spinel dimagnesium silicate
functional: a learned potential, on slabs that it relaxed and DFT didn't
area-weighted surface energy of the Wulff shape (MLIP-relaxed slabs, no DFT relaxation): 1.80 J/m2
area fraction of the dominant facet family in the Wulff shape (MLIP-relaxed slabs, no DFT relaxation): 68 %
equilibrium crystal shape (ECS) flatness (slabs relaxed by ML potential, not DFT): 1
Wulff shape elongation (MLIP-relaxed slabs, no DFT relaxation): 1
sphericity Ψ of the Wulff construction from slabs optimized with a machine-learned interatomic potential and not with DFT: 0.955

Ba-Cu compound Ba₃Cu₁₁ (No. 71), face: (1 0 0)
functional: a learned potential, on slabs that it relaxed and DFT didn't
area-weighted surface energy of the Wulff shape (MLIP-relaxed slabs, no DFT relaxation): 0.92 J/m2
area fraction of the dominant facet family in the Wulff shape (MLIP-relaxed slabs, no DFT relaxation): 45 %
equilibrium crystal shape (ECS) flatness (slabs relaxed by ML potential, not DFT): 1.049
Wulff shape elongation (MLIP-relaxed slabs, no DFT relaxation): 1.04
sphericity Ψ of the Wulff construction from slabs optimized with a machine-learned interatomic potential and not with DFT: 0.96
Wulff area fraction of {100} from slabs relaxed with a machine-learned potential and not with DFT: 3 %

LaTa₂Ge₂ (lanthanum tantalum germanide) (No. 139)
functional: a learned potential, on slabs that it relaxed and DFT didn't
area-weighted surface energy of the Wulff shape (MLIP-relaxed slabs, no DFT relaxation): 2.02 J/m2
area fraction of the dominant facet family in the Wulff shape (MLIP-relaxed slabs, no DFT relaxation): 32.2 %
equilibrium crystal shape (ECS) flatness (slabs relaxed by ML potential, not DFT): 1.19
Wulff shape elongation (MLIP-relaxed slabs, no DFT relaxation): 1
sphericity Ψ of the Wulff construction from slabs optimized with a machine-learned interatomic potential and not with DFT: 0.96

B₂CCe (No. 166)
functional: a learned potential, on slabs that it relaxed and DFT didn't
area-weighted surface energy of the Wulff shape (MLIP-relaxed slabs, no DFT relaxation): 1.87 J/m2
area fraction of the dominant facet family in the Wulff shape (MLIP-relaxed slabs, no DFT relaxation): 34 %
equilibrium crystal shape (ECS) flatness (slabs relaxed by ML potential, not DFT): 1.15
Wulff shape elongation (MLIP-relaxed slabs, no DFT relaxation): 1
sphericity Ψ of the Wulff construction from slabs optimized with a machine-learned interatomic potential and not with DFT: 0.95

Sc₃Fe₂Si₃ (scandium iron silicide) (No. 63)
functional: a learned potential, on slabs that it relaxed and DFT didn't
area-weighted surface energy of the Wulff shape (MLIP-relaxed slabs, no DFT relaxation): 2.02 J/m2
area fraction of the dominant facet family in the Wulff shape (MLIP-relaxed slabs, no DFT relaxation): 20 %
equilibrium crystal shape (ECS) flatness (slabs relaxed by ML potential, not DFT): 1.214
Wulff shape elongation (MLIP-relaxed slabs, no DFT relaxation): 1.09
sphericity Ψ of the Wulff construction from slabs optimized with a machine-learned interatomic potential and not with DFT: 0.95

Ga₂GeTe (No. 122)
functional: a learned potential, on slabs that it relaxed and DFT didn't
area-weighted surface energy of the Wulff shape (MLIP-relaxed slabs, no DFT relaxation): 0.78 J/m2
area fraction of the dominant facet family in the Wulff shape (MLIP-relaxed slabs, no DFT relaxation): 39 %
equilibrium crystal shape (ECS) flatness (slabs relaxed by ML potential, not DFT): 1
Wulff shape elongation (MLIP-relaxed slabs, no DFT relaxation): 1.06
sphericity Ψ of the Wulff construction from slabs optimized with a machine-learned interatomic potential and not with DFT: 0.96

strontium metaborate (No. 60)
functional: a learned potential, on slabs that it relaxed and DFT didn't
area-weighted surface energy of the Wulff shape (MLIP-relaxed slabs, no DFT relaxation): 0.69 J/m2
area fraction of the dominant facet family in the Wulff shape (MLIP-relaxed slabs, no DFT relaxation): 38 %
equilibrium crystal shape (ECS) flatness (slabs relaxed by ML potential, not DFT): 1.67
Wulff shape elongation (MLIP-relaxed slabs, no DFT relaxation): 1.174
sphericity Ψ of the Wulff construction from slabs optimized with a machine-learned interatomic potential and not with DFT: 0.86

CaNiO₆Si₂ clinopyroxene
functional: a learned potential, on slabs that it relaxed and DFT didn't
area-weighted surface energy of the Wulff shape (MLIP-relaxed slabs, no DFT relaxation): 1.26 J/m2
area fraction of the dominant facet family in the Wulff shape (MLIP-relaxed slabs, no DFT relaxation): 38 %
equilibrium crystal shape (ECS) flatness (slabs relaxed by ML potential, not DFT): 1.18
Wulff shape elongation (MLIP-relaxed slabs, no DFT relaxation): 1.082
sphericity Ψ of the Wulff construction from slabs optimized with a machine-learned interatomic potential and not with DFT: 0.92

Sc-Ni-Ga compound ScNiGa (No. 62)
functional: a learned potential, on slabs that it relaxed and DFT didn't
area-weighted surface energy of the Wulff shape (MLIP-relaxed slabs, no DFT relaxation): 1.76 J/m2
area fraction of the dominant facet family in the Wulff shape (MLIP-relaxed slabs, no DFT relaxation): 30 %
equilibrium crystal shape (ECS) flatness (slabs relaxed by ML potential, not DFT): 1.17
Wulff shape elongation (MLIP-relaxed slabs, no DFT relaxation): 1.02
sphericity Ψ of the Wulff construction from slabs optimized with a machine-learned interatomic potential and not with DFT: 0.95